DFT results

formula, case, method, remark, "base-10 logarithm of the per-site net rate in s⁻¹ at 250 °C, assuming no competing reactions", "base-10 logarithm of the per-site net rate in s⁻¹ at 400 °C, assuming no competing reactions", "base-10 logarithm of the per-site net rate in s⁻¹ at 550 °C, assuming no competing reactions"
a-SiO2 with a surface OH coverage of 4.1 per nm², "reaction O-H* + MoCl5 → O-MoCl4* + HCl at a full inhibitor layer of pivalic acid (bound by tBuCOOH + OH* → C5H9O2* + H2O; 2.8 per nm²), at a gas pressure of 10 Pa, in a 1.45 nm² simulation cell", transition-state theory on r2SCAN+rVV10, not checked against measurements; one patch of a glass that a learned potential made; the slab has a lower form; with estimated vibrations, -10.0, -7.9, -6.6